Calculated properties

1. ZnSiCl₆ (space group P3, #143): AM05 harmonic mean of the directional hole effective masses 3.685 m_0
2. SnO (space group Pmn21), -2% uniaxial strain along [001]: PBE+D3(BJ) harmonic mean of the directional hole effective masses 0.894 m_0